First-principles data

Formula	Space group	Case	Method	Calculated VBM–CBM gap [eV]
InAl2BAs4	R3m, No. 160	-	PBEsol	0.00
YIn2GaO6	R3, No. 146	+2% strain along [1-100], no Poisson relaxation	r2SCAN	2.40
HgAl3	P-6m2, No. 187	-	PBEsol	0.00
CdGa2SnO6	P-3m1, No. 164	-1% (0001) biaxial strain	PBE+D3(BJ)	0.00
HfWO5	I4mm, No. 107	-	LDA	1.45
Pb3Hg3Se2Te4	P3m1, No. 156	-	HSE06	0.88
ScAlN2	P3m1, No. 156	-	HSEsol	4.35
cubic PbVO3	Pm-3m, No. 221	↑↓↑↓ spin stacking of (111) planes	HSE03	0.00